Calculated properties

PBEsol ΔSCF on r2SCAN+rVV10 geometries run on pristine nickel (111) substrate, surface Ni atom (bonded to 9 Ni, and to 2 C and Mo of the adsorbate; 0.1 Å above the adsorbate-free surface's top heavy atom) beside reacted Mo(CO)6 (split into C5MoO5 (on Ni) and CO (on Ni)), adsorbed at an areal density of 1.20/nm² (remark: its lab check passed, but had no case like this; other products may be lower; about the mean of a spin-split line) finished: core-level Ni 2p3/2 binding-energy shift (relative to the substrate's own line) = 0.07 eV
r2SCAN molecular dynamics run on surface obtained by adding 1.2 O atoms per nm² to bare Al(111), recoil ejection of AlO from the surface, outward normal recoil on the AlO moiety as a whole, bridging ligands shared with neighbours included, surface coordination 9 Al-Al/2 O-Al, Al 0.76 Å down from the highest atom, 0.83 nm² surface cell, 0 K, 11.1 eV, one trajectory finished: force pulling the AlO back (at 7.67 fs) = 2.80 eV/Å, force pulling the AlO back (at 15.41 fs) = 3.05 eV/Å, force pulling the AlO back (at 23.23 fs) = 2.62 eV/Å, force pulling the AlO back (at 32.59 fs) = 2.01 eV/Å, force pulling the AlO back (at 42.27 fs) = 1.95 eV/Å, force pulling the AlO back (at 53.71 fs) = 2.00 eV/Å
hybrid DFT (HSE06) run on wurtzite GaN, W in an interstitial position (Wᵢ), charge +2, spin 1, about Cs symmetry, nucleus: Ga with 4 N at 1.93 to 2.00 Å, 4.54 Å from the atom with the most spin finished: quadrupole coupling eQVzz/h of ⁶⁹Ga = 17.6 MHz, field-gradient asymmetry η = 0.03, net spin on the atom (in its Voronoi cell) = 0.013 electrons, net s spin on the atom (in its PAW sphere) = 0.004 electrons, net p spin on the atom (in its PAW sphere) = 0.008 electrons, net d spin on the atom (in its PAW sphere) = 0.001 electrons
r2SCAN ΔSCF on r2SCAN+rVV10 geometries run on pristine (1̄11) facet of m-HfO₂, C atom (bonded to 3 H and N; C-N 1.44 Å; one of 7 alike) of intact adsorbed Sn(NMe2)4, adsorbed at an areal density of 0.76/nm² (remark: not checked against measurements) finished: core-level C 1s binding-energy shift (relative to C bonded to 3 H and N in gaseous Sn(NMe2)4) = -0.79 eV, initial-state part of the C 1s shift (relative to C bonded to 3 H and N in gaseous Sn(NMe2)4) = 0.35 eV, final-state (screening) part of the C 1s shift (relative to C bonded to 3 H and N in gaseous Sn(NMe2)4) = -1.14 eV
LAK on r2SCAN geometries run on amorphous gallium zinc oxide with an atomic Ga:Zn ratio of 1:2, O atom (bonded to 4 Zn; 3.38 Å from the defect) at an O vacancy (charge 0; the missing O was bonded to 4 Zn; nearest metals Zn at 1.5 Å, Zn at 1.6 Å, Zn at 1.9 Å, Zn at 2.2 Å and Zn at 3.1 Å) (remark: such values missed their lab check; a learned potential made the glass) finished: quadrupole coupling C_Q of ¹⁷O = -2.60 MHz
LAK on r2SCAN geometries run on amorphous gallium zinc oxide with an atomic Ga:Zn ratio of 1:1, O atom (bonded to 1 Ga and 2 Zn; 3.10 Å from the defect) at an O vacancy holding one H (charge -1; as H on metal; the missing O was bonded to 2 Ga and 1 Zn; nearest metals Ga at 1.7 Å, Ga at 2.0 Å, Zn at 2.2 Å, Ga at 3.6 Å and Ga at 3.6 Å) (remark: such values missed their lab check; a learned potential made the glass; metals trap two of the electrons) finished: quadrupole coupling C_Q of ¹⁷O = 4.41 MHz
rev-vdW-DF2 run on hydrogen adatom on oxygen-precovered ruthenium (101̄5) (3.0 × 10¹⁴ O atoms/cm²), simulation cell of 1.35 nm² in the surface plane finished: net Bader charge on the adsorbate = -0.23 e, work function change on adsorption = 0.07 eV, highest harmonic wavenumber of the adsorbate = 1382 cm-1
harmonic transition-state theory on rev-vdW-DF2 run on reaction MoH2Cp2* → MoH2(Cp)* + (Cp)* on Si-terminated tetragonal MoSi2(112) precovered with 6.1 Cl per nm², simulation cell of 1.65 nm² in the surface plane (remark: this method missed its lab check on clean surfaces' barriers; the surface itself rearranges; includes a transfer of charge that depends on the cell, and is probably overstated; the layer rearranges into a higher form than its reference, and a lower one may exist; the search may have missed a lower arrangement of the layer; may include a further rebuilding of the surface; DFT didn't follow the whole path; may be too fast, as any rise to the separated fragments isn't counted) finished: log10 of the forward rate constant in s⁻¹ (200 °C) = -16.0, log10 of the forward rate constant in s⁻¹ (300 °C) = -11.0, log10 of the forward rate constant in s⁻¹ (400 °C) = -7.5
binary-encounter-Bethe (BEB) theory on Hartree-Fock orbitals with an ωB97M-V threshold run on gaseous Cr(CO)4(NCMe), name: (acetonitrile)tetracarbonylchromium (remark: not checked against measurements; its ionization threshold is unsure) finished: electron-impact ionization rate coefficient (Maxwellian electrons, kT = 2 eV) = 1.1e-15 m³/s, electron-impact ionization rate coefficient (Maxwellian electrons, kT = 3 eV) = 5.5e-15 m³/s, electron-impact ionization rate coefficient (Maxwellian electrons, kT = 5 eV) = 2.6e-14 m³/s, electron-impact ionization rate coefficient (Maxwellian electrons, kT = 10 eV) = 1.3e-13 m³/s
r2SCAN ΔSCF run on amorphous mixed oxide of indium, gallium and zinc in the atomic proportions 1:1:2, metal atom (of those within 4 Å) whose 1s level changes most at an O vacancy (charge +2) (remark: not checked against measurements; a learned potential made the glass; without the cell's charged background, about 0.2 eV higher per unit of positive charge; some sites aren't minima in HSE06; most sites include a lasting rearrangement of the glass) finished: core-level Ga 2p binding-energy shift (relative to its element's mean in the defect-free film, mean over 6 sites where that is Ga) = 0.53 eV, core-level Ga 2p binding-energy shift (relative to its element's mean in the defect-free film, lowest of 6 sites where that is Ga) = 0.26 eV, core-level Ga 2p binding-energy shift (relative to its element's mean in the defect-free film, highest of 6 sites where that is Ga) = 1.03 eV
G0W0@ωB97X-D3(BJ)//ωB97X-D3(BJ) run on gaseous GaBr3(NHMe2), name: tribromo(dimethylamine)gallium finished: binding energy of occupied level 1 (counted from the highest, with levels of like energy grouped) = 10.1 eV
r2SCAN with half a core hole run on a-InGaZnO₄ (cooling rate 3 K/ps), O atom (neighbours Zn at 1.97 Å (which has 4 O), In at 2.10 Å (6 O), In at 2.27 Å (5 O), In at 2.45 Å (6 O)), pristine, quenched model 8, 1 eV broadening, energies calibrated against the measured ZnO peak (remark: not checked against measurements; a learned potential made the glass) finished: peak cross-section of the O K-edge absorption (1st of 2 peaks) = 0.96 Mb, peak cross-section of the O K-edge absorption (2nd of 2 peaks) = 0.99 Mb
ωB97M-V//r2SCAN+rVV10 run on β-ZrF4(-111), reaction ZrI4* → Zr vacancy + ZrI4(g) at a top Zr atom (originally bonded to 6 F), 1.80 nm² cell (remark: not checked against measurements) finished: desorption energy of the etch product = 0.99 eV
rev-vdW-DF2 run on reaction Co(acac)2(g) + CH3OH(g) → Co(s) + 4 C2H4(g) + 2 CO2(g) + HCHO(g), acac: acetylacetonate (remark: this method missed its lab check, putting depositions too far uphill) finished: electronic reaction energy = 3.17 eV, reaction free energy with each gas at 1 bar (200 °C) = -0.95 eV, reaction free energy with each gas at 1 bar (300 °C) = -1.71 eV, reaction free energy with each gas at 1 bar (400 °C) = -2.47 eV
LAK with a full core hole on r2SCAN geometries run on amorphous mixed oxide of indium, gallium and zinc in the atomic proportions 2:3:1, O atom (neighbours Ga at 1.95 Å (which has 5 O), Zn at 1.99 Å (4 O), In at 2.13 Å (6 O); 3.48 Å from the defect) at an O vacancy (charge 0; the missing O was bonded to 1 In and 2 Ga; nearest metals In at 1.4 Å, Ga at 2.0 Å, Ga at 2.5 Å, Zn at 3.5 Å and Ga at 3.5 Å), spectral broadening 1 eV, measured ZnO peak used as the energy calibration standard (remark: such values missed their lab check; a learned potential made the glass) finished: onset of the O K-edge absorption (where the cross-section reaches 0.25 Mb) = 532.02 eV, centroid of the O K-edge absorption (over 528 to 548 eV) = 538.27 eV, peak energy of the O K-edge absorption (the only peak) = 534.4 eV
hybrid DFT (HSE06) run on zinc-blende GaP (No. 216), Pd atom occupying a Ga lattice site (Pd(Ga)), charge 0, spin 3/2, about Td symmetry, nucleus: P with 4 Ga at 2.36 to 2.37 Å, 5.94 Å from the atom with the most spin, mean of 12 alike (remark: the ground state is unsure) finished: net spin on the atom (in its Voronoi cell) = 0.030 electrons, net s spin on the atom (in its PAW sphere) = 0.003 electrons, net p spin on the atom (in its PAW sphere) = 0.018 electrons